Calculated properties

We ran DFT (r2SCAN) on EuCuSF (P4/nmm) (+2% uniaxial strain along [001]) and found that its largest on-site spin moment is 6.565 μ_B, its strain energy is 1.329 meV/atom and its axial stress under uniaxial loading (tensile positive) is 1.526 GPa. We ran HSE06+D3(BJ) on oxygen (P4₁2₁2) and found that its largest on-site spin moment is 0.831 μ_B and its relative energy vs. the C2/m polymorph is 1.05 meV/atom. When HgVC4N4S4 (I-4) is calculated with MS-B86bl, the largest on-site spin moment is 1.533 μ_B. When Co₃Ca₂Ge₂ (Pmma) is calculated with DFT (PBE), the largest on-site spin moment is 1.380 μ_B. When unstrained MnS2 (pyrite, Pa-3) is measured, the ordered moment is 5 μB (for Mn). When manganese disulphide (Fd3̄m) (in the TiS₂ lattice) is calculated with hybrid DFT (HSE06), the largest on-site spin moment is 3.582 μ_B. We ran hybrid DFT (HSE06) on OsSrF₆ (R3̄m) and found that its largest on-site spin moment is 1.238 μ_B. When MnMg₂Se₃ (Imm2) (moments aligned in the same direction) is calculated with DFT (PBEsol), the largest on-site spin moment is 4.245 μ_B. When NiK₄O₄ (C2/m) (in the Rb₄NiO₄ lattice) is calculated with DFT (r2SCAN), the largest on-site spin moment is 0.980 μ_B. We ran DFT (PBEsol) on MnMg₆O₈ (Fm3̄m) (uniaxial strain ε = -1% along [001]) and found that its largest on-site spin moment is 2.746 μ_B, its magnetocrystalline anisotropy energy (MAE, easy axis positive) is 0.000 meV/atom, its uniaxial magnetocrystalline anisotropy constant Ku (positive for easy axis) is -0.003 MJ/m³, its strain energy is 0.796 meV/atom and its axial stress under uniaxial loading (tensile positive) is -2.465 GPa. We ran DFT (PBEsol) on chromium(II) pyrophosphate (P2₁/c) (in the Co₂P₂O₇ lattice) and found that its largest on-site spin moment is 3.624 μ_B. We ran hybrid DFT (HSE06) on FeMgLiO₃ (Imm2) (under uniaxial strain of +1.5% in the [001] direction, other dimensions fixed) and found that its largest on-site spin moment is 4.167 μ_B. We ran HSE06+D3(BJ) on V₃TiS₅Te₃ (P3m1) and found that its largest on-site spin moment is 1.357 μ_B. When TiMnCl₆ (R3̄) ([112̄0], [0001] shear strain component = +3.38%) is calculated with DFT (PBEsol), the largest on-site spin moment is 4.141 μ_B, the strain energy is 2.056 meV/atom and the shearing stress is 0.899 GPa. When MnPt (P4/mmm) is measured, the ordered moment is 4.3 μB (for Mn, neutron diffraction). When CuAu-I-type MnPt is calculated with hybrid DFT (HSE06), the largest on-site spin moment is 4.259 μ_B. When CuZnS2O8 (C2/m) (+2.25% biaxial strain in the (001) plane, other dimensions held) is calculated with hybrid DFT (HSE06), the largest on-site spin moment is 0.817 μ_B, the strain energy is 6.737 meV/atom and the average in-plane normal stress (+ tensile, − compressive) is 3.984 GPa. When Pd3Fe (AuCu3 type, Pm-3m) is measured, the ordered moment is 2.73 μB (for Fe, literature value, atomic order possibly incomplete). We ran LDA (VWN) on Pd₃Fe (Pmmn) (moments aligned in the same direction) and found that its largest on-site spin moment is 3.202 μ_B.